HSE06 gives K2S [Fm-3m] a calculated band gap of 3.4 eV.